- HgZn4STe4 in R3m, (11-20) surface, 6.4 Å film: DFT-PBEsol surface energy 0.3 J/m²
- InGaNAs in Cm, No. 8, neutral oxygen at an interstitial site (O_i), supercell of 32 atoms: BEEF-vdW density of states within about 0.4 eV of the Fermi level 0.124 states/eV per atom
- VCo4Al5(101) surface in P4/mmm, No. 123, slab thickness = 5.5 Å: DFT (r2SCAN) net moment 0.4 μB per atom
- NbCrP in P-62m, No. 189: DFT-PBEsol net moment 0.0 μB per atom
- ReCr2O6 in P4_2/mnm, No. 136: hybrid DFT (HSE06) calculated band gap 1.4 eV
- ScCo4Al in F-43m, No. 216, cobalt-site copper (Cu_Co), sublattice concentration 1/16: SOGGA11 density of states within about 0.4 eV of the Fermi level 1.242 states/eV per atom, spin polarisation near the Fermi level -33.15 %, largest spin moment on one atom 0.781 μB
- La3Ir2 in R-3, No. 148: DFT (r2SCAN) lattice constant a 8.914 Å, lattice constant c 17.52 Å
- LaIr3Pt2 in P6/mmm, No. 191, platinum-site gold (Au_Pt), sublattice concentration 1/12: DFT-PBEsol density of states within about 0.4 eV of the Fermi level 0.807 states/eV per atom
- MgYAgCu in F-43m, No. 216, neutral vacancy on the silver sublattice (V_Ag), 32-atom simulation cell, with respect to the elemental phases: r²SCAN+SOC defect formation energy 0.7 eV
- BaInAgSSe2 in Cmcm: MS0 hole mass (harmonic mean over directions) 0.911 m_e
- TaNi7 in Fm-3m, neutral Ni-on-Ta antisite, 32-atom cell, Ta-rich: DFT (r2SCAN) defect formation energy 1.1 eV
- ZnCdGa in P4/nmm, No. 129: DFT (r2SCAN) volume 19 Å³ per atom
- Cr4Al(110) surface in I4/m, No. 87, slab thickness = 4.5 Å: DFT-PBEsol (remark: doubtful) work function 4.0 eV
- Mo2Ru2CN in Pm, No. 6, neutral vacancy on the ruthenium sublattice (V_Ru) (next to 1 C and 2 N), 36-atom simulation cell, with respect to the elemental phases: AM05 (remark: doubtful: it includes the strain energy of another functional's geometry) defect formation energy 1.6 eV
- Au3GaSn in P21/m, (010) surface, 8.4 Å film: PET-MAD-S 1.6 (machine-learned potential) surface energy 0.8 J/m²
- YCo3Ga2 in P6/mmm, No. 191, neutral gallium interstitial (Ga_i), supercell of 36 atoms: hybrid DFT (HSE06) (remark: doubtful) spin polarisation near the Fermi level 31.48 %, net spin moment of the cell 25.43 μB, largest spin moment on one atom 1.807 μB
- W2MoCo3 in Pmm2, No. 25, neutral molybdenum-on-tungsten antisite defect (Mo_W) (next to 9 Co, 1 Mo and 2 W), supercell of 36 atoms: DFT-PBEsol density of states within about 0.4 eV of the Fermi level 1.180 states/eV per atom
- SrRuRhP2 in I-4m2, No. 119: DFT-PBEsol density of states within about 0.2 eV of the Fermi level 0.361 states/eV per atom, shear modulus (Hill average) 50.93 GPa, Young's modulus (Hill average) 129.9 GPa, elastic constant C11 242.5 GPa, elastic constant C12 101.4 GPa, elastic constant C13 51.56 GPa
- Mg4Co in I4/m, No. 87: vdW-DF-C09 density of states within about 0.4 eV of the Fermi level 0.565 states/eV per atom
- Ta2WMoS8 in P3m1, V substituting for Ta (site 1 of 2), 1 in 6: v2-sregTM (remark: doubtful: the run may have ended in a false, metastable or unconverged electronic or spin state) density of states within about 0.4 eV of the Fermi level 0.281 states/eV per atom, spin polarisation near the Fermi level -4.69 %, net spin moment of the cell 2.097 μB
- K2MnCl4Br2 in I4/mmm, No. 139, manganese-site indium (In_Mn), sublattice concentration 1/4: OFR2 (remark: doubtful: it includes the strain energy of another functional's geometry) substitution energy 0.9 eV
- Na2PbMnCl6 in R3: TM largest spin moment on one atom 4.472 μB
- Mg2Pd5Al in Pbam, No. 55: PET-OMat-S (machine-learned potential) shear modulus (Hill average) 50.34 GPa, Young's modulus (Hill average) 133.0 GPa, Poisson's ratio (Hill average) 0.321, longitudinal speed of sound in a polycrystal 4.823 km/s, transverse speed of sound in a polycrystal 2.474 km/s, elastic Debye temperature 332.1 K
- In2Ga2P3As in Cm, (010) surface, 10.1 Å film: hybrid DFT (HSE06) calculated smallest direct gap 2.095 eV